First-principles data

A Zn atom (bonded to 5 O; 3.89 Å from the defect) at an O vacancy holding one H (charge +1; as H on metal; the missing O was bonded to 3 Ga; nearest metals Ga at 1.8 Å, Ga at 1.9 Å, Ga at 2.5 Å, Zn at 3.4 Å and Zn at 3.6 Å) in amorphous Ga-Zn oxide (Ga:Zn = 1:2) was studied in LAK on r2SCAN geometries (remark: such values missed their lab check; a learned potential made the glass; includes a lasting rearrangement of the glass), where its zinc-67 quadrupolar coupling C_Q equals 28.2 MHz.